Simulation summary

Formula & Symmetry & Case & Method & Remark & Conduction-band effective mass [m_0] \\
\hline
TlGaAl2Sb4 & P-4m2 & - & DFT-r2SCAN & doubtful: the gap is so narrow that the bands may be inverted & 0.10 \\
YSc₃Al₂N₆ & C2, monoclinic & +1% equibiaxial strain in (001) & DFT-PBEsol & - & 0.31 \\